Computed values

When Mn3Cs2S4 (space group Ibam, no. 72) is calculated with r2SCAN+rVV10, the elongation of the equilibrium crystal shape is 1.04, the flatness of the equilibrium crystal habit is 1.412, the area fraction of the dominant facet family in the Wulff shape is 52 %, the weighted surface energy γ̄ (Wulff shape) is 0.53 J/m2, the formation energy of a 5 nm nanoparticle is -1.231 eV atom⁻¹ and the Wulff shape sphericity Ψ is 0.92.
When a neutral C vacancy in Hf2Ti3C4 (space group C2/m) (C-rich) is calculated with r²SCAN, the ΔE_f is 2.1 eV.
When the (110) face of AlGaZnO4 (space group Imma, no. 74) is calculated with r²SCAN, the ionization energy is 6.2 eV.
We ran r²SCAN on TiSiO4 (space group F-43m, no. 216) and found that its magnetization M is 0.0 μB per atom.
When Ni5CaSi3 (space group Cmcm, no. 63) is calculated with r²SCAN, the K_0 is 149 GPa.
When Ti4LiN5 (space group C2/m, no. 12) is calculated with r²SCAN, the magnetization M is 0.0 μB per atom.
When the (111) face of Ga5ZnO8 (space group F-43m, no. 216) is calculated with r²SCAN, the E_surf is 0.2 J/m2.
When the (310) surface of Y3BCl3 (space group I4132) is calculated with r²SCAN, the work function φ is 2.5 eV.